Computed values

monoclinic HfO2 in P2_1/c, vanadium incorporated on the hafnium sublattice, charge +2, spin 1/2, about C1 symmetry by PBEsol on HSE06 geometries (remark: a lower, rearranged state exists) -> net spin on all the Hf atoms -0.02 electrons, net spin on all the O atoms 1.03 electrons, net spin on all the V atoms -0.01 electrons